1. rhombohedral RbIO₃ in R3m: r²SCAN shear modulus 17 GPa, elastic modulus 41 GPa